Relaxed structures from a DFT study of an O vacancy holding one H in amorphous In-Y oxide (In:Y = 5:1)

They can include metastable forms and reference structures, such as a clean host or a free molecule. Learned potentials proposed many of the starting structures, and made any amorphous part.

A periodic cell (HIn50O89Y10, charge -1), relaxed in r2SCAN:
150
Lattice="12.6419 0 0 0 12.6419 0 0 0 12.6419" pbc="T T T"
O 4.16 10.453 0.041
O 5.244 0.433 0.116
In 12.18 8.021 0.142
In 7.337 12.562 0.177
In 11.144 4.793 0.321
O 7.504 7.381 0.435
In 9.809 10.515 0.351
O 2.196 2.552 0.479
In 4.362 2.293 0.596
O 10.366 6.779 0.593
In 2.763 7.5 0.552
O 12.431 1.201 0.696
O 3.427 5.445 0.742
O 1.448 9.047 0.862
Y 5.707 5.849 1.098
O 0.864 6.474 1.103
In 1.596 4.432 1.247
In 10.425 1.272 1.348
O 9.88 3.409 1.274
O 4.69 7.988 1.36
In 7.688 3.354 1.471
O 8.063 1.337 1.572
O 6.466 11.052 1.604
In 1.552 0.958 1.842
O 5.554 3.495 1.927
O 2.116 11.558 1.88
In 4.428 11.742 1.919
In 8.812 7.386 2.134
O 9.4 9.457 2.077
O 3.71 1.098 2.26
O 12.288 4.379 2.279
O 12.025 8.494 2.417
H 7.563 5.669 2.506
In 12.227 6.504 2.891
Y 1.081 9.891 3.159
In 7.772 10.466 3.169
O 2.644 4.067 3.268
O 7.181 8.457 3.29
O 9.144 11.993 3.306
O 10.449 1.7 3.376
In 10.27 3.875 3.377
O 10.144 6.11 3.365
O 5.157 6.217 3.433
O 11.943 11.263 3.398
In 5.075 8.442 3.453
O 8.141 3.467 3.614
O 1.047 1.73 3.713
In 8.211 1.219 3.756
Y 4.522 2.484 3.842
O 4.691 10.681 3.825
O 6.177 0.926 3.921
O 2.907 8.292 3.947
In 3.124 6.023 3.979
In 10.79 9.586 3.968
O 0.978 6.017 4.332
In 0.798 3.734 4.398
In 6.875 5.09 4.36
In 10.892 0.03 4.629
O 11.454 4.021 4.999
O 1.807 11.071 4.964
O 0.017 9.069 5.112
In 1.69 0.462 5.224
O 3.728 0.925 5.237
O 5.337 3.986 5.24
In 9.999 7.295 5.32
O 7.382 10.71 5.318
In 5.694 12.121 5.291
O 7.999 6.404 5.487
In 3.429 9.905 5.609
O 9.005 0.841 5.709
O 5.229 8.524 5.659
O 10.526 10.96 6.013
O 12.404 0.395 6.067
O 3.003 6.102 6.068
Y 1.015 7.426 6.176
In 7.358 8.675 6.319
O 1.055 3.63 6.548
O 11.643 6.638 6.534
Y 0.099 10.709 6.717
In 8.712 11.566 6.833
O 7.669 3.899 6.901
O 4.609 11.188 6.87
In 11.713 4.559 6.988
In 4.625 6.99 6.971
O 6.023 1.022 7.054
O 2.067 9.224 7.086
O 9.213 7.971 7.205
In 8.851 2.227 7.307
In 5.618 3.509 7.288
In 3.937 0.684 7.351
O 1.951 0.123 7.47
O 10.865 2.638 7.594
O 3.607 2.828 7.677
In 2.505 4.721 7.717
In 8.182 5.814 7.673
O 6.616 7.206 7.69
O 7.414 10.139 7.951
Y 0.091 1.569 8.074
O 4.69 5.311 8.256
O 10.098 5.378 8.302
O 1.457 6.606 8.331
O 8.529 0.352 8.366
O 12.223 9.196 8.383
Y 10.842 7.506 8.741
O 4.291 8.197 8.668
In 5.297 10.136 8.682
O 12.47 12.076 8.895
O 12.52 4.28 8.987
In 6.559 0.78 9.189
O 5.948 2.814 9.267
Y 2.143 8.632 9.278
O 4.258 0.636 9.492
O 8.817 2.74 9.466
O 3.469 10.636 9.634
In 1.877 12.129 9.591
In 10.614 3.756 9.666
In 5.878 6.993 9.679
O 1.605 1.723 9.797
In 3.629 2.586 9.82
O 2.496 4.417 9.889
O 7.512 5.626 9.854
O 9.829 11.116 9.949
In 8.148 9.882 10.002
O 6.259 11.535 10.042
In 11.771 10.413 10.069
O 9.277 8.084 10.236
In 0.768 5.689 10.278
Y 9.612 0.653 10.374
O 11.438 1.883 10.436
O 6.3 8.917 10.425
O 1.15 10.201 10.614
In 7.285 3.586 10.656
O 12.101 7.229 10.75
O 2.41 7.078 11.114
In 4.449 11.926 11.149
O 7.564 1.247 11.167
In 3.726 5.333 11.238
O 9.919 4.8 11.305
O 4.596 3.397 11.512
In 8.721 6.505 11.521
In 0.583 2.123 11.584
O 5.271 6.594 11.631
O 2.372 12.576 11.657
O 0.31 4.262 12
O 11.521 9.896 12.147
O 7.917 10.497 12.115
O 7.265 4.561 12.509
In 1.964 10.742 12.51
Y 6.101 9.164 12.64
O 9.737 12.565 12.586

A periodic cell (HIn50O89Y10, charge -1), relaxed in HSE06:
150
Lattice="12.6419 0 0 0 12.6419 0 0 0 12.6419" pbc="T T T"
Y 6.13 9.189 0.041
O 5.245 0.441 0.116
In 12.2 8.018 0.123
O 4.184 10.468 0.054
In 7.333 12.578 0.193
In 11.138 4.796 0.322
In 9.823 10.534 0.328
O 7.53 7.356 0.403
O 2.174 2.547 0.518
In 2.769 7.49 0.535
In 4.345 2.286 0.604
O 10.392 6.789 0.574
O 12.431 1.207 0.714
O 3.419 5.443 0.726
O 1.467 9.041 0.847
Y 5.704 5.836 1.063
O 0.871 6.48 1.096
In 1.592 4.44 1.249
O 9.883 3.408 1.278
O 4.697 7.975 1.33
In 10.431 1.288 1.362
In 7.679 3.34 1.481
O 8.063 1.335 1.589
O 6.475 11.073 1.617
In 1.549 0.961 1.866
O 5.538 3.469 1.932
O 2.097 11.562 1.866
In 4.429 11.738 1.919
O 9.406 9.478 2.047
In 8.836 7.408 2.096
O 3.715 1.081 2.265
O 12.282 4.4 2.265
O 12.045 8.494 2.414
H 7.534 5.638 2.483
In 12.228 6.507 2.879
O 7.168 8.467 3.186
Y 1.075 9.903 3.16
In 7.782 10.461 3.171
O 2.626 4.097 3.272
O 10.134 6.115 3.326
O 10.45 1.687 3.386
In 10.271 3.873 3.375
O 5.14 6.217 3.423
In 5.083 8.428 3.44
O 11.927 11.241 3.427
O 9.121 11.993 3.358
O 8.152 3.46 3.606
O 1.082 1.738 3.739
In 8.211 1.223 3.773
O 4.695 10.677 3.818
Y 4.535 2.458 3.85
O 2.935 8.311 3.938
O 6.185 0.923 3.963
In 3.117 6.04 3.982
In 10.801 9.549 3.957
In 6.86 5.086 4.323
O 0.977 6.049 4.32
In 0.807 3.751 4.404
In 10.877 0.011 4.643
O 11.464 4.036 4.985
O 1.809 11.07 4.962
O 0.026 9.068 5.114
In 1.69 0.452 5.244
O 3.722 0.918 5.249
O 5.373 3.953 5.231
In 9.969 7.272 5.3
O 7.378 10.695 5.334
In 5.683 12.1 5.294
O 8.011 6.335 5.479
In 3.421 9.89 5.595
O 9.004 0.857 5.727
O 5.26 8.513 5.652
O 10.509 10.973 6.045
O 12.404 0.375 6.072
O 3.013 6.142 6.06
Y 1.003 7.421 6.179
In 7.351 8.707 6.381
O 1.067 3.705 6.537
O 11.625 6.637 6.52
Y 0.067 10.688 6.699
In 8.698 11.593 6.83
O 4.597 11.164 6.858
O 7.665 3.863 6.964
In 11.715 4.56 6.984
In 4.636 7.009 6.975
O 6.017 0.975 7.079
O 2.071 9.21 7.081
O 9.197 7.968 7.171
In 8.873 2.223 7.335
In 5.615 3.508 7.297
In 3.942 0.685 7.355
O 1.956 0.157 7.49
O 10.883 2.642 7.597
O 3.615 2.827 7.68
In 2.532 4.745 7.699
In 8.173 5.794 7.652
O 6.626 7.197 7.699
O 7.414 10.159 7.981
Y 0.069 1.522 8.101
O 4.689 5.308 8.2
O 10.082 5.382 8.288
O 1.472 6.627 8.324
O 8.534 0.355 8.382
O 12.175 9.206 8.366
Y 10.824 7.509 8.707
O 4.327 8.211 8.675
In 5.29 10.161 8.69
O 12.482 12.063 8.907
O 12.49 4.325 8.99
In 6.558 0.789 9.203
O 5.958 2.817 9.283
Y 2.173 8.632 9.268
O 4.245 0.641 9.494
O 8.839 2.739 9.493
O 3.471 10.639 9.635
In 1.881 12.119 9.594
In 10.617 3.773 9.672
In 5.912 7.025 9.695
O 1.571 1.716 9.828
In 3.576 2.572 9.809
O 2.488 4.434 9.851
O 7.531 5.647 9.857
In 8.148 9.906 10.022
O 9.839 11.123 10.007
O 6.238 11.544 10.037
In 11.777 10.397 10.065
O 9.283 8.11 10.207
In 0.77 5.709 10.255
Y 9.605 0.656 10.399
O 11.428 1.891 10.442
O 6.319 8.925 10.471
In 7.308 3.611 10.632
O 1.156 10.183 10.604
O 12.1 7.23 10.734
O 2.419 7.074 11.106
O 7.572 1.216 11.165
In 3.705 5.309 11.229
In 4.452 11.938 11.154
O 9.911 4.811 11.312
O 4.491 3.358 11.508
In 8.763 6.541 11.487
In 0.554 2.138 11.606
O 5.274 6.521 11.593
O 2.388 12.543 11.642
O 0.301 4.267 12.002
O 11.517 9.878 12.136
O 7.922 10.521 12.128
O 7.216 4.488 12.508
In 1.986 10.727 12.501
O 9.75 12.581 12.615

A periodic cell (HIn50O89Y10, charge +1), relaxed in r2SCAN:
150
Lattice="12.6419 0 0 0 12.6419 0 0 0 12.6419" pbc="T T T"
O 5.261 0.408 0.015
In 7.352 12.548 0.125
In 11.212 4.814 0.284
In 12.133 8.015 0.256
O 2.272 2.523 0.43
O 7.415 7.445 0.38
In 4.435 2.269 0.537
In 2.753 7.485 0.541
In 9.787 10.479 0.463
O 12.492 1.157 0.67
O 3.468 5.401 0.685
O 10.409 6.726 0.702
O 1.407 9.026 0.883
Y 5.687 5.835 1.038
O 0.944 6.432 1.141
In 10.468 1.225 1.243
O 9.987 3.362 1.192
In 1.651 4.381 1.232
O 4.663 7.991 1.319
In 7.794 3.352 1.402
O 8.093 1.33 1.516
O 6.429 11.051 1.537
In 1.594 0.941 1.821
O 5.63 3.499 1.853
O 2.103 11.533 1.866
In 4.39 11.702 1.856
O 3.75 1.065 2.187
In 8.46 7.46 2.216
O 9.344 9.43 2.218
O 12.338 4.366 2.282
O 11.966 8.414 2.524
In 12.396 6.462 2.942
O 2.705 4.012 3.238
Y 1.048 9.858 3.152
In 7.698 10.58 3.152
O 9.16 12.002 3.24
O 10.515 1.602 3.275
In 10.482 3.683 3.343
O 5.244 6.204 3.341
H 9.698 6.157 3.272
In 4.937 8.489 3.391
O 11.934 11.209 3.356
O 8.268 3.539 3.509
O 7.012 8.623 3.461
In 8.251 1.227 3.713
O 1.127 1.692 3.71
Y 4.529 2.446 3.759
O 10.463 5.865 3.835
O 4.604 10.699 3.786
O 6.218 0.975 3.877
O 2.841 8.214 3.949
In 3.227 5.94 3.985
In 10.762 9.576 4.047
In 6.888 5.018 4.297
O 1.073 5.892 4.402
In 0.924 3.662 4.477
In 10.931 0.003 4.582
O 1.763 10.978 4.968
O 11.562 3.723 5.071
O 5.308 3.956 5.144
O 12.568 8.982 5.128
In 1.711 0.361 5.182
O 3.742 0.877 5.211
O 9.345 8.572 5.23
In 5.629 12.167 5.219
O 7.32 10.874 5.261
O 7.821 6.316 5.579
O 5.167 8.537 5.612
In 3.413 9.9 5.647
O 9.103 0.872 5.658
In 9.927 6.689 5.767
In 7.328 8.694 5.905
O 12.43 0.356 6.036
O 10.549 10.98 5.95
O 3.135 6.105 6.062
Y 1.131 7.408 6.169
O 11.837 6.59 6.596
O 1.129 3.639 6.676
O 7.657 3.699 6.742
Y 0.042 10.605 6.754
In 8.717 11.55 6.769
In 4.809 6.968 6.926
O 4.632 11.163 6.851
O 5.995 0.986 7.001
In 11.831 4.516 6.982
In 5.627 3.261 7.123
O 2.024 9.239 7.121
In 3.919 0.602 7.349
In 8.977 2.204 7.287
O 1.955 0.011 7.445
O 3.619 2.777 7.631
O 10.978 2.699 7.74
In 2.677 4.746 7.685
In 7.775 5.516 7.749
O 9.795 5.716 7.695
O 6.807 7.386 7.688
O 7.578 10.025 7.825
Y 0.121 1.378 8.017
O 4.959 5.246 8.112
O 8.578 0.354 8.318
O 1.616 6.587 8.348
O 12.057 9.061 8.398
O 4.369 8.16 8.616
In 5.407 10.099 8.597
O 12.465 11.965 8.871
Y 11.082 7.174 8.999
In 6.595 0.744 9.127
O 12.074 4.989 9.06
O 5.963 2.748 9.178
Y 2.257 8.594 9.287
O 8.815 2.82 9.422
O 4.254 0.595 9.466
O 3.532 10.583 9.586
In 1.883 12.028 9.561
O 1.604 1.722 9.711
In 5.944 7.05 9.662
In 3.666 2.547 9.77
In 10.659 3.653 9.752
O 2.557 4.391 9.841
O 7.451 5.55 9.876
O 9.854 11.082 9.914
In 8.238 9.8 9.95
O 6.304 11.514 9.963
In 11.755 10.28 10.091
O 9.318 7.952 10.171
Y 9.635 0.583 10.35
In 0.908 5.707 10.371
O 6.35 8.954 10.38
O 11.47 1.84 10.471
O 1.162 10.145 10.585
In 7.193 3.514 10.659
O 12.271 7.279 10.89
O 7.601 1.251 11.118
O 2.515 7.053 11.106
In 4.455 11.879 11.084
O 10.06 4.964 11.203
In 3.81 5.298 11.203
O 4.729 3.378 11.441
In 0.679 2.021 11.567
In 8.683 6.467 11.581
O 5.312 6.597 11.587
O 2.316 12.556 11.604
O 0.376 4.216 11.962
O 7.95 10.454 12.105
O 11.485 9.878 12.203
O 7.376 4.618 12.482
In 1.905 10.726 12.5
O 9.741 12.505 12.542
Y 6.066 9.204 12.574
O 4.105 10.443 12.634

A periodic cell (HIn50O89Y10, charge +1), relaxed in HSE06:
150
Lattice="12.6419 0 0 0 12.6419 0 0 0 12.6419" pbc="T T T"
O 5.259 0.418 0.015
In 7.346 12.563 0.143
In 12.146 8 0.232
In 11.204 4.788 0.285
O 7.419 7.442 0.348
In 9.774 10.459 0.434
In 4.413 2.263 0.548
O 2.236 2.513 0.476
In 2.753 7.479 0.529
O 10.44 6.711 0.643
O 12.485 1.15 0.695
O 3.459 5.406 0.678
O 1.415 9.022 0.869
Y 5.681 5.828 1.002
O 0.952 6.435 1.134
O 9.991 3.345 1.216
In 1.648 4.388 1.232
In 10.464 1.214 1.273
O 4.666 7.991 1.294
In 7.789 3.342 1.411
O 8.09 1.329 1.539
O 6.436 11.07 1.542
O 2.092 11.536 1.849
In 1.586 0.939 1.854
O 5.62 3.484 1.85
In 4.39 11.706 1.851
O 3.755 1.056 2.197
In 8.395 7.471 2.233
O 9.322 9.437 2.202
O 12.337 4.376 2.265
O 11.97 8.408 2.518
In 12.398 6.46 2.924
O 2.708 4.029 3.249
H 9.704 6.144 3.241
Y 1.035 9.868 3.15
In 7.695 10.598 3.156
O 10.516 1.593 3.298
In 10.491 3.674 3.348
O 5.233 6.204 3.325
O 9.142 12.012 3.292
In 4.927 8.496 3.375
O 6.987 8.657 3.442
O 11.915 11.194 3.38
O 8.27 3.543 3.506
In 8.248 1.238 3.738
O 1.159 1.695 3.743
Y 4.542 2.437 3.769
O 10.46 5.863 3.803
O 4.6 10.706 3.773
O 6.224 0.975 3.911
O 2.856 8.231 3.938
In 3.228 5.955 3.98
In 10.756 9.557 4.029
In 6.879 5.029 4.272
O 1.086 5.918 4.374
In 0.946 3.678 4.479
In 10.914 12.628 4.604
O 1.765 10.979 4.96
O 11.589 3.747 5.056
O 5.359 3.921 5.148
O 12.56 8.98 5.124
In 1.711 0.354 5.212
O 3.741 0.875 5.223
O 9.331 8.561 5.201
In 5.612 12.162 5.221
O 7.307 10.877 5.271
O 7.83 6.29 5.563
O 5.174 8.543 5.603
In 3.407 9.899 5.64
O 9.103 0.886 5.682
In 9.93 6.686 5.736
In 7.326 8.713 5.909
O 12.427 0.327 6.049
O 10.521 10.975 5.968
O 3.151 6.131 6.051
Y 1.131 7.403 6.158
O 11.843 6.574 6.556
O 1.16 3.705 6.651
Y 0.005 10.576 6.738
O 7.677 3.688 6.825
O 4.622 11.162 6.844
In 8.698 11.565 6.773
In 4.816 6.992 6.926
O 5.993 0.993 7.032
In 11.855 4.517 6.978
O 2.02 9.232 7.111
In 5.647 3.269 7.155
In 9.002 2.196 7.32
In 3.932 0.622 7.355
O 1.968 0.062 7.463
O 3.641 2.797 7.649
O 11.007 2.708 7.742
In 2.707 4.771 7.672
In 7.79 5.542 7.731
O 9.793 5.779 7.669
O 6.812 7.394 7.668
O 7.578 10.036 7.835
Y 0.106 1.33 8.045
O 4.965 5.263 8.083
O 8.577 0.35 8.336
O 1.617 6.607 8.334
O 12.011 9.073 8.381
O 4.395 8.172 8.62
In 5.408 10.118 8.6
O 12.489 11.935 8.869
Y 11.079 7.185 8.971
O 12.046 5.008 9.055
In 6.593 0.764 9.15
O 5.989 2.766 9.222
Y 2.285 8.592 9.274
O 8.868 2.789 9.446
O 4.242 0.611 9.467
O 3.535 10.586 9.583
In 1.892 12.009 9.557
O 1.569 1.72 9.742
In 5.97 7.057 9.662
In 3.607 2.541 9.771
In 10.699 3.634 9.772
O 2.537 4.416 9.807
O 7.487 5.575 9.861
In 8.25 9.794 9.945
O 9.864 11.074 9.951
O 6.277 11.53 9.952
In 11.764 10.265 10.09
O 9.335 7.958 10.169
In 0.901 5.718 10.345
Y 9.622 0.567 10.379
O 6.368 8.954 10.384
O 11.467 1.812 10.478
In 7.275 3.541 10.634
O 1.169 10.121 10.58
O 12.262 7.267 10.865
O 7.616 1.232 11.13
O 2.51 7.05 11.101
In 4.454 11.898 11.082
O 10.002 4.879 11.236
In 3.781 5.281 11.198
O 4.593 3.346 11.447
O 5.308 6.54 11.548
In 0.657 2.018 11.597
In 8.739 6.488 11.586
O 2.326 12.524 11.584
O 0.361 4.212 11.949
O 7.941 10.47 12.096
O 11.465 9.846 12.189
O 7.344 4.569 12.48
In 1.93 10.711 12.491
Y 6.082 9.222 12.573
O 4.125 10.46 12.635
O 9.74 12.495 12.582

A periodic cell (HIn50O89Y10, charge +1), relaxed in r2SCAN:
150
Lattice="12.6419 0 0 0 12.6419 0 0 0 12.6419" pbc="T T T"
O 5.276 0.392 0.038
In 7.375 12.519 0.136
In 12.268 8.045 0.24
In 11.265 4.745 0.267
O 7.675 7.514 0.316
O 2.3 2.527 0.436
In 4.451 2.267 0.545
In 2.845 7.471 0.559
In 9.807 10.476 0.561
O 12.511 1.152 0.679
O 3.579 5.357 0.676
H 8.419 8.027 0.679
O 1.49 9.025 0.852
O 10.896 6.622 0.978
Y 5.709 5.823 1.145
O 9.978 3.365 1.159
In 10.487 1.235 1.264
In 1.702 4.387 1.269
O 1.161 6.434 1.318
O 4.758 8.003 1.332
In 7.798 3.355 1.395
O 8.083 1.333 1.49
O 6.439 11.006 1.542
In 1.6 0.953 1.845
O 5.64 3.518 1.85
O 2.135 11.545 1.856
In 4.418 11.717 1.866
O 3.757 1.076 2.196
O 9.277 9.253 2.203
O 12.375 4.277 2.337
O 12.054 8.536 2.541
In 12.211 6.479 2.834
In 8.564 7.225 2.973
In 7.72 10.511 3.144
O 9.173 11.962 3.137
Y 1.096 9.876 3.16
O 10.485 1.658 3.291
In 10.392 3.802 3.341
O 2.679 4.013 3.263
O 5.094 6.234 3.377
In 4.909 8.489 3.436
O 11.955 11.259 3.354
O 8.235 3.475 3.504
O 6.983 8.594 3.623
In 8.247 1.202 3.684
O 1.089 1.702 3.722
O 10.277 5.996 3.7
Y 4.502 2.455 3.781
O 4.605 10.702 3.784
O 6.207 0.96 3.854
In 3.062 6 3.936
O 2.806 8.287 3.98
In 10.813 9.59 4.033
In 6.856 5.01 4.238
In 0.8 3.712 4.397
O 0.943 5.95 4.365
In 10.934 0.025 4.566
O 9.324 8.414 4.978
O 1.756 11.01 4.995
O 11.446 3.837 5.101
O 5.335 3.937 5.145
In 1.687 0.391 5.196
O 3.73 0.876 5.208
O 12.566 9.019 5.174
O 7.344 10.876 5.245
In 5.634 12.154 5.203
O 9.104 0.844 5.641
O 7.85 6.282 5.555
In 10.009 6.569 5.716
O 5.132 8.574 5.653
In 3.385 9.916 5.68
In 7.331 8.702 5.931
O 10.523 10.938 5.909
O 3.081 6.099 6.032
O 12.403 0.356 6.058
Y 1.106 7.424 6.158
O 1.108 3.623 6.641
O 7.667 3.662 6.749
O 11.844 6.616 6.697
Y 0.03 10.613 6.768
In 8.722 11.559 6.76
In 4.768 6.954 6.879
O 4.636 11.168 6.857
O 6.001 0.961 6.977
In 11.85 4.511 7.026
In 5.633 3.245 7.108
O 1.999 9.25 7.153
In 3.919 0.596 7.335
In 9 2.196 7.281
O 1.95 0.013 7.456
O 3.615 2.769 7.616
O 6.785 7.368 7.65
In 2.666 4.732 7.661
In 7.783 5.513 7.681
O 9.81 5.668 7.71
O 10.982 2.683 7.777
O 7.6 10.007 7.802
Y 0.138 1.392 8.019
O 4.936 5.247 8.079
O 8.597 0.359 8.314
O 1.628 6.573 8.362
O 12.039 9.082 8.424
O 4.344 8.148 8.595
In 5.39 10.082 8.59
O 12.449 12.008 8.915
Y 11.124 7.155 9.016
In 6.603 0.703 9.089
O 5.952 2.7 9.14
O 12.12 4.955 9.098
Y 2.227 8.588 9.306
O 4.247 0.583 9.453
O 8.817 2.814 9.468
In 5.89 7.038 9.608
O 3.53 10.569 9.6
In 1.887 12.033 9.566
O 1.604 1.75 9.72
In 3.676 2.542 9.758
In 10.647 3.671 9.772
O 7.357 5.468 9.792
O 2.647 4.411 9.855
In 8.252 9.778 9.948
O 9.841 11.084 9.904
O 6.308 11.486 9.949
O 9.289 7.899 10.119
In 11.748 10.3 10.115
O 6.359 8.929 10.347
Y 9.648 0.586 10.369
In 0.984 5.696 10.377
O 11.444 1.891 10.573
O 1.156 10.171 10.601
In 7.132 3.425 10.666
O 12.415 7.338 10.859
O 7.585 1.203 11.104
O 2.63 7.037 11.121
In 4.471 11.892 11.078
O 10.158 5.112 11.174
In 3.931 5.297 11.223
O 4.81 3.344 11.426
In 8.532 6.339 11.364
In 0.699 2.033 11.586
O 5.467 6.617 11.636
O 2.351 12.573 11.597
O 0.448 4.234 11.977
O 7.978 10.416 12.126
O 11.454 9.852 12.211
O 7.401 4.624 12.446
Y 6.053 9.221 12.54
In 1.944 10.747 12.497
O 4.139 10.441 12.62
O 9.759 12.489 12.567

A periodic cell (HIn50O89Y10, charge +1), relaxed in HSE06:
150
Lattice="12.6419 0 0 0 12.6419 0 0 0 12.6419" pbc="T T T"
O 5.277 0.391 0.022
In 12.25 8.155 0.1
In 7.367 12.547 0.141
In 11.319 4.686 0.269
O 7.667 7.494 0.254
In 4.451 2.257 0.533
O 2.299 2.5 0.467
O 3.622 5.282 0.592
In 2.895 7.419 0.57
In 9.752 10.496 0.556
O 12.525 1.152 0.705
H 8.396 7.96 0.692
O 1.476 8.931 0.763
O 11.288 6.583 0.951
Y 5.699 5.813 1.111
In 10.499 1.269 1.248
O 9.995 3.397 1.193
In 1.784 4.353 1.348
O 4.788 7.999 1.314
In 7.803 3.371 1.391
O 8.08 1.359 1.483
O 6.458 11.017 1.533
In 1.61 0.915 1.847
O 5.64 3.503 1.832
O 2.122 11.495 1.824
In 4.43 11.699 1.855
O 1.71 6.398 1.971
O 3.764 1.042 2.185
O 9.251 9.259 2.184
O 12.434 4.287 2.339
O 12.07 8.55 2.56
In 12.304 6.502 2.861
In 8.51 7.222 3.058
In 7.711 10.521 3.149
Y 1.087 9.872 3.176
O 9.146 11.975 3.16
O 10.478 1.663 3.279
O 2.686 3.954 3.35
In 10.401 3.819 3.356
O 5.03 6.227 3.352
In 4.899 8.462 3.449
O 11.944 11.243 3.385
O 8.239 3.491 3.485
In 8.245 1.219 3.681
O 1.085 1.67 3.717
O 10.318 6.013 3.67
O 6.965 8.624 3.656
Y 4.498 2.434 3.777
In 2.935 6.042 3.837
O 4.619 10.697 3.756
O 6.216 0.947 3.866
O 2.801 8.363 4.05
In 10.815 9.57 4.033
In 6.817 4.998 4.202
In 0.789 3.681 4.421
O 0.857 5.891 4.505
In 10.917 0.023 4.554
O 9.313 8.399 4.975
O 1.747 10.999 4.997
O 11.431 3.809 5.13
O 5.385 3.868 5.131
In 1.688 0.366 5.177
O 3.722 0.856 5.202
O 12.553 9.011 5.194
In 5.613 12.137 5.186
O 7.339 10.892 5.253
O 7.883 6.218 5.5
O 9.115 0.867 5.644
In 10.03 6.554 5.69
O 5.132 8.578 5.658
In 3.359 9.889 5.683
In 7.314 8.748 5.943
O 10.5 10.948 5.904
O 12.405 0.35 6.036
O 3.074 6.104 5.983
Y 1.1 7.414 6.182
O 1.08 3.588 6.689
O 11.829 6.63 6.731
Y -0.001 10.604 6.74
O 7.671 3.628 6.807
In 4.748 6.95 6.847
O 4.615 11.148 6.839
In 8.715 11.588 6.752
O 5.982 0.932 6.981
In 11.842 4.522 7.047
In 5.636 3.221 7.104
O 1.974 9.254 7.175
In 3.918 0.581 7.324
In 9.038 2.199 7.297
O 1.952 0.025 7.459
O 3.612 2.76 7.6
In 2.685 4.733 7.61
In 7.783 5.51 7.63
O 6.785 7.353 7.594
O 9.8 5.676 7.684
O 11.005 2.678 7.85
O 7.598 10.025 7.8
Y 0.202 1.43 7.936
O 4.935 5.235 8.012
O 8.596 0.379 8.312
O 1.643 6.579 8.347
O 11.947 9.149 8.396
O 4.352 8.141 8.58
In 5.359 10.091 8.587
O 12.442 12.098 8.949
Y 11.105 7.197 8.979
In 6.606 0.695 9.07
O 5.939 2.668 9.132
O 12.081 4.986 9.118
Y 2.235 8.597 9.306
O 4.167 0.575 9.439
O 8.822 2.825 9.492
In 5.91 7.059 9.57
O 3.508 10.555 9.608
In 1.872 12.053 9.575
In 3.624 2.53 9.734
O 7.346 5.464 9.745
O 1.535 1.774 9.764
In 10.624 3.708 9.815
O 2.647 4.422 9.797
In 8.257 9.788 9.93
O 9.812 11.128 9.916
O 6.254 11.503 9.916
O 9.268 7.899 10.093
In 11.727 10.377 10.071
In 0.989 5.713 10.335
O 6.367 8.939 10.329
Y 9.635 0.631 10.394
In 7.109 3.412 10.638
O 1.124 10.175 10.589
O 12.441 7.388 10.769
O 11.325 2.033 10.851
O 7.576 1.188 11.088
In 4.458 11.903 11.068
O 10.156 5.143 11.24
In 3.933 5.27 11.17
O 2.606 7.006 11.151
In 8.5 6.326 11.306
O 4.763 3.297 11.388
In 0.673 2.086 11.63
O 5.46 6.584 11.573
O 2.369 12.527 11.592
O 0.549 4.322 12.034
O 7.955 10.444 12.097
O 11.377 9.903 12.162
O 7.384 4.585 12.413
Y 6.073 9.238 12.528
In 1.98 10.698 12.474
O 4.16 10.437 12.614
O 9.74 12.506 12.594
